Simulation summary

When Cs2TaI5Cl (I4mm) is calculated with r²SCAN+rVV10 shifted to the HSE06 gap, the calculated excess of the optical onset over the energy gap is 1.16 eV, the direct absorption onset at α = 10 μm⁻¹ is 2.50 eV, the linear absorption coefficient (direct transitions, 589 nm) is 0.085 per μm and the ideal solar conversion efficiency of a 0.5 micron thick PV cell without phonon-assisted absorption is 8.8 %.

When Tl3Tm2ScS6 (C2/m) is calculated with r²SCAN shifted to the HSE06 gap (remark: 4f levels left out), the calculated excess of the optical onset over the energy gap is 1.36 eV, the direct absorption onset at α = 10 μm⁻¹ is 3.38 eV, the linear absorption coefficient (direct transitions, 589 nm) is 0.00 per μm and the ideal solar conversion efficiency of a 0.5 micron thick PV cell without phonon-assisted absorption is 3.4 %.

When PbSnS3 (Pnma) is calculated with r²SCAN+rVV10 shifted to the HSE06 gap, the calculated excess of the optical onset over the energy gap is 0.22 eV, the direct absorption onset at α = 10 μm⁻¹ is 2.83 eV, the linear absorption coefficient (direct transitions, 589 nm) is 0.99 per μm and the ideal solar conversion efficiency of a 0.5 micron thick PV cell without phonon-assisted absorption is 20.8 %.

We ran r²SCAN+rVV10 shifted to the HSE06 gap on K3Tb2SbTe6 (C2/m) (remark: 4f levels left out) and found that its calculated excess of the optical onset over the energy gap is 0.13 eV, its direct absorption onset at α = 10 μm⁻¹ is 2.58 eV, its linear absorption coefficient (direct transitions, 589 nm) is 0.00 per μm and its ideal solar conversion efficiency of a 0.5 micron thick PV cell without phonon-assisted absorption is 10.8 %.

When ordered Ba0.5Sr0.5Si2 (Pnma) is calculated with r²SCAN shifted to the HSE06 gap, the calculated excess of the optical onset over the energy gap is 0.13 eV, the direct absorption onset at α = 10 μm⁻¹ is 1.75 eV, the linear absorption coefficient (direct transitions, 589 nm) is 19 per μm and the ideal solar conversion efficiency of a 0.5 micron thick PV cell without phonon-assisted absorption is 29.1 %.

When Cd3PI2Br (Pm) is calculated with r²SCAN+rVV10 shifted to the HSE06 gap, the calculated excess of the optical onset over the energy gap is 0.11 eV, the direct absorption onset at α = 10 μm⁻¹ is 3.28 eV, the linear absorption coefficient (direct transitions, 589 nm) is 0.00 per μm and the ideal solar conversion efficiency of a 0.5 micron thick PV cell without phonon-assisted absorption is 15.7 %.

When Cs3HoSc2Te6 (C2/m) is calculated with r²SCAN+rVV10 shifted to the HSE06 gap (remark: 4f levels left out), the calculated excess of the optical onset over the energy gap is 0.71 eV, the direct absorption onset at α = 10 μm⁻¹ is 2.48 eV, the linear absorption coefficient (direct transitions, 589 nm) is 0.00 per μm and the ideal solar conversion efficiency of a 0.5 micron thick PV cell without phonon-assisted absorption is 10.0 %.

We ran r²SCAN+rVV10 shifted to the HSE06 gap on CaGeSe2 (Pmn21) and found that its calculated excess of the optical onset over the energy gap is 0.01 eV, its direct absorption onset at α = 10 μm⁻¹ is 1.78 eV, its linear absorption coefficient (direct transitions, 589 nm) is 16 per μm and its ideal solar conversion efficiency of a 0.5 micron thick PV cell without phonon-assisted absorption is 33.1 %.

We ran r²SCAN shifted to the HSE06 gap on K2CoPt2S4 (C2/m) and found that its calculated excess of the optical onset over the energy gap is 0.26 eV, its direct absorption onset at α = 10 μm⁻¹ is 2.31 eV, its linear absorption coefficient (direct transitions, 589 nm) is 0.00 per μm and its ideal solar conversion efficiency of a 0.5 micron thick PV cell without phonon-assisted absorption is 16.4 %.

We ran r²SCAN+rVV10 shifted to the HSE06 gap on FrPH (P1) and found that its calculated excess of the optical onset over the energy gap is 0.21 eV, its direct absorption onset at α = 10 μm⁻¹ is 3.32 eV, its linear absorption coefficient (direct transitions, 589 nm) is 0.00 per μm and its ideal solar conversion efficiency of a 0.5 micron thick PV cell without phonon-assisted absorption is 9.1 %.

We ran r²SCAN+rVV10 shifted to the HSE06 gap on CuS2Cl (P21/c) and found that its calculated excess of the optical onset over the energy gap is 0.04 eV, its direct absorption onset at α = 10 μm⁻¹ is 2.10 eV and its ideal solar conversion efficiency of a 0.5 micron thick PV cell without phonon-assisted absorption is 24.3 %.

When Tl2TcI4Cl2 (C2/m) is calculated with r²SCAN+rVV10 shifted to the HSE06 gap, the calculated excess of the optical onset over the energy gap is 0.39 eV, the direct absorption onset at α = 10 μm⁻¹ is 2.22 eV, the linear absorption coefficient (direct transitions, 589 nm) is 3.7 per μm and the ideal solar conversion efficiency of a 0.5 micron thick PV cell without phonon-assisted absorption is 20.3 %.